Computed values

rev-vdW-DF2 run on iron dichloride (C2/m), -1.5% equibiaxial strain in (001) (remark: not the ground state; doubtful) finished: DOS within ~0.4 eV of E_F = 0.919 states/eV per atom
rev-vdW-DF2 run on W3NbSe5Te3 (Cm), +1% equibiaxial strain in (100) (remark: doubtful) finished: DOS within ~0.4 eV of E_F = 0.307 states/eV per atom
PBEsol run on Mn3InC (Pm-3m), spins ferromagnetic finished: DOS within ~0.4 eV of E_F = 0.924 states/eV per atom, spin polarization near the Fermi level = -29.18 %, maximum site-projected spin moment = 1.431 μ_B
PBEsol run on copper(II) aluminate spinel, keeping the CuGa2O4 lattice finished: DOS within ~0.4 eV of E_F = 0.503 states/eV per atom, spin polarization near the Fermi level = -70.79 %, shear modulus (VRH average) = 55.21 GPa, Hill-averaged Young's modulus = 145.2 GPa, C11 = 180.3 GPa, C12 = 105.7 GPa
PBE run on Au7Ag3Sn2Bi3 intermetallic (P3m1), at 3 GPa finished: DOS within ~0.4 eV of E_F = 0.348 states/eV per atom
PBEsol run on Ti3VO8 (Cmmm) (remark: doubtful: the average over energy may be far from the value at the Fermi level itself, and can even change the other way) finished: DOS within ~0.4 eV of E_F = 0.289 states/eV per atom, spin polarization near the Fermi level = 83.59 %
PBEsol run on Ta2NS (Amm2), -2.4% [010] uniaxial strain finished: DOS within ~0.4 eV of E_F = 0.420 states/eV per atom, strain energy = 5.576 meV/atom, σ (uniaxial, tension positive) = -5.155 GPa
LDA run on tantalum tungsten sulfide (TaW3S8) (Pmm2), at 8 GPa finished: DOS within ~0.4 eV of E_F = 0.214 states/eV per atom
PBE run on NbSi7C8 (P3m1) finished: DOS within ~0.4 eV of E_F = 0.132 states/eV per atom
PBE run on TaNbCo4 intermetallic (P-3m1), (0001) biaxial strain, ε_∥ = +2%, ε_⊥ = 0 finished: DOS within ~0.4 eV of E_F = 1.518 states/eV per atom, spin polarization near the Fermi level = -12.02 %, maximum site-projected spin moment = 1.126 μ_B, average in-plane normal stress (+ tensile, − compressive) = 9.267 GPa
r2SCAN run on hafnium zirconium niobium oxide (Hf2ZrNbO8) (Pmm2), +1% [100] uniaxial strain (remark: doubtful) finished: DOS within ~0.4 eV of E_F = 0.255 states/eV per atom
r2SCAN run on HfTiVN3 (P-3m1), P-3m1 order with 33% unlike pairs finished: DOS within ~0.4 eV of E_F = 0.499 states/eV per atom, energy relative to the ordered P3m1 structure = -1.241 meV/atom